| formula | symmetry | method | volume [Å³ per atom] |
|---|---|---|---|
| Ga2BSb3 | P3m1, trigonal | PBEsol | 24.9 |
| In2Ga2PAs3 | R3m, rhombohedral | PET-OMAD-S (machine-learned potential) | 24.8 |